First-principles data

According to r2SCAN+D3(BJ)-ATM+SOC, monoclinic CuS4SrTa (100) (P2_1/m, no. 11) (11.1 Å film) (remark: doubtful: it includes the strain energy of another functional's geometry) has a surface formation energy of 1.28 J/m2.
According to DFT-PBEsol, V2FeS4 (C2/m) has a formation energy from the elements of -0.96 eV atom⁻¹.
According to DFT-HSE06, hexagonal As2PdY2 (P6_3mc, no. 186) has a theoretical band-gap energy of 0.00 eV.
At the DFT-PBEsol level, Cr_Bi in eulytine-type Bi4Ge3O12 (1 in 8) shows a M_tot per cell of 3 μ_B and a largest on-site spin moment of 2.432 μ_B.
According to DFT-PBEsol, Ge_Bi in tetragonal AlBiO3 (P4mm, no. 99) (1 in 8) (remark: doubtful: the cell isn't fully relaxed) has a theoretical maximum bandgap in the neighbourhood of the Fermi energy of 1.188 eV and a theoretical E_gap (HOMO-LUMO) of 0.000 eV.
According to SevenNet-l3i5 (machine-learned potential), orthorhombic AsCoS (010) (Pmn2_1, no. 31) (18.1 Å film) has a surface formation energy of 1.67 J/m2.
According to DFT-r2SCAN, Ta substituting for Ti in Ti2MoGe6 (C222) (1 in 8) has a density of electronic states g(E) within roughly 0.4 eV on either side of the Fermi level of 0.340 states/eV per atom.
At the DFT-PBEsol level, rhombohedral Nb3W4 (10-11) (R-3m, no. 166) (7.7 Å film) shows a surface formation energy of 3.67 J/m2.
According to HISS, a 2D sheet of FTi has a density of electronic states g(E) within roughly 0.4 eV on either side of the Fermi level of 0.235 states/eV per atom.
At the DFT-PBEsol level, tetragonal Cu2Hf3Rh (110) (P4/mmm, no. 123) (9.2 Å film) shows a surface formation energy of 1.84 J/m2.
According to DFT-r2SCAN, hexagonal AlCd3P2Ti12 (P-6, no. 174) has a density of electronic states g(E) within roughly 0.4 eV on either side of the Fermi level of 1.119 states/eV per atom and a ΔE_mix vs. P-62m Ti6Cd2P and P-62m Ti6Al2P of 6.675 meV per atom.
At the AM05 level, orthorhombic ordered SrNi2Mg1.5Zn1.5 (Cmmm, no. 65) shows a theoretical band-gap energy of 0.00 eV.
According to DD-PBE0, Ti_V in orthorhombic MgO3V (Cmcm, no. 63) (1 in 6) has a theoretical E_gap (HOMO-LUMO) of 5.059 eV, a M_tot per cell of 5 μ_B and a largest on-site spin moment of 0.795 μ_B.
According to N12, Ti_Al (q = 0) in hexagonal AlC2MoTi2 (P6_3mc, no. 186) (48-atom cell) has a density of electronic states g(E) within roughly 0.4 eV on either side of the Fermi level of 0.425 states/eV per atom.
At the MACE-MPA-0 (machine-learned potential) level, TiMo3W2PtAl (Pm) shows a Hill-averaged shear modulus GH of 104.2 GPa, a polycrystalline Young's modulus (Hill) of 275.5 GPa, a highest Gamma-point phonon wavenumber of the calculated cell of 322.6 cm^-1, a ΔE_mix vs. Pmm2 TiMo5PtAl and Pmm2 TiW5PtAl of 1.827 meV per atom, a Hill-averaged Poisson ratio of 0.322 and a polycrystalline longitudinal sound velocity of 5.693 km s⁻¹.
According to PBEsol+DMFT, Cu substituting for Ni (site 2 of 2) in La4Ni3O8 (I4/mmm) (1 in 6) has a largest lasting magnetic moment of any d shell in the paramagnetic regime of 0.742 μ_B and a largest instantaneous d-shell moment m_inst of 1.045 μ_B.